{"formula": "zinc-blende SiGe", "sg": "F-43m", "case": "vacancy of Si, an ordered alloy, charge -3, spin 1/2, about C2v symmetry, nucleus: Ge with 4 Si at 2.41 to 2.43 Å, 4.18 Å from the atom with the most spin, mean of 2 alike", "xc": "r2SCAN on HSE06 geometries", "remark": "rough, as it's sensitive to the k-mesh; the isotropic part lacks core polarization", "⁷³Ge Fermi contact hyperfine interaction [MHz]": -11.0, "⁷³Ge axial hyperfine parameter b (defined by A∥ = a + 2b) [MHz]": -1.67}